Simulation summary

At the DFT-LDA level, MnGaGe (space group P4/nmm) shows a magnetization M of 0.66 Bohr magnetons per atom. Measurements on it find a saturation moment per atom of 0.553 μB (Cu2Sb type). According to r²SCAN+D3(BJ)-ATM, triclinic TiBrCl2 (space group P1) has a magnetization M of 0.25 Bohr magnetons per atom.